InLa4Sb2(001) (No. 122)
functional: r²SCAN+rVV10
surface energy γ: 1.01 J/m^2

AuK3Te(021) (No. 63)
functional: DFT (r2SCAN)
remark: perhaps lowered by a distortion
surface energy γ: 0.20 J/m^2

Sn3HgSbAs(101) (No. 11)
functional: r²SCAN+rVV10
surface energy γ: 0.54 J/m^2

Ni5Fe7(061) (No. 65)
functional: DFT (r2SCAN)
surface energy γ: 2.27 J/m^2

Ir2DySi2(113) (No. 129)
functional: DFT (r2SCAN)
surface energy γ: 1.87 J/m^2

Ga3RhYGe(100) (No. 63)
functional: DFT (r2SCAN)
surface energy γ: 1.11 J/m^2

Fe4GeAs3 (R3), (0001) surface
functional: DFT (r2SCAN)
surface energy γ: 0.15 J/m^2

MgPb2Bi2 (Cmc21), (001) surface
functional: r²SCAN+rVV10
surface energy γ: 0.44 J/m^2

NiMnSc2O6 (P21/c), (101) surface
functional: DFT (r2SCAN)
surface energy γ: 1.70 J/m^2

Ru4Sc11(110) (No. 225)
functional: DFT (r2SCAN)
surface energy γ: 1.58 J/m^2

CoNbAs(100) (No. 62)
functional: DFT (r2SCAN)
surface energy γ: 1.89 J/m^2

Sc2PbTe4(110) (No. 141)
functional: r²SCAN+rVV10
surface energy γ: 0.41 J/m^2

GaSc3O(111) (No. 221)
functional: DFT (r2SCAN)
surface energy γ: 1.39 J/m^2

InScTe3(11-20) (No. 160)
functional: DFT (r2SCAN)
surface energy γ: 0.45 J/m^2

Cr2Ta2C3(101) (No. 12), spin polarisation off
functional: DFT (PBEsol)
surface energy γ: 2.51 J/m^2

SnCoY(101) (No. 62)
functional: DFT (r2SCAN)
surface energy γ: 1.05 J/m^2

Al4Mo3Si2(131) (No. 5)
functional: DFT (r2SCAN)
surface energy γ: 2.11 J/m^2

Cs2TeO4 (Pnma), (100) surface
functional: DFT (r2SCAN)
surface energy γ: 0.24 J/m^2

PdMg2Sr(010) (No. 63)
functional: r²SCAN+rVV10
surface energy γ: 0.71 J/m^2

B2F4(012) (No. 14)
functional: r²SCAN+rVV10
surface energy γ: 0.17 J/m^2

α-Ta3P(001)
functional: DFT (r2SCAN)
surface energy γ: 2.69 J/m^2

Cu2BeSiTe4 (I-42m), (110) surface
functional: r²SCAN+rVV10
remark: may be polar
surface energy γ: 0.60 J/m^2

CuDy3O(132) (No. 63)
functional: DFT (r2SCAN)
surface energy γ: 1.18 J/m^2

MgIn2S4 (P4122), (211) surface
functional: r²SCAN+rVV10
surface energy γ: 0.71 J/m^2

BeCdSe2(320) (No. 33)
functional: DFT (r2SCAN)
surface energy γ: 0.37 J/m^2

MgZrNb2O8 (P2), (11-1) surface
functional: DFT (r2SCAN)
surface energy γ: 1.08 J/m^2

ThY3As4(201) (No. 65)
functional: DFT (r2SCAN)
surface energy γ: 0.76 J/m^2

ReTi2(01-12) (No. 164)
functional: DFT (r2SCAN)
surface energy γ: 2.48 J/m^2

CdCuAgSiSe4(102) (No. 82)
functional: DFT (r2SCAN)
surface energy γ: 0.40 J/m^2

ZrHf3O(001) (No. 8)
functional: DFT (r2SCAN)
surface energy γ: 1.83 J/m^2

Ti6IrAu (Pm-3), (211) surface
functional: DFT (r2SCAN)
surface energy γ: 2.10 J/m^2

Ga4GeSb2Se(211) (No. 121)
functional: r²SCAN+rVV10
surface energy γ: 0.76 J/m^2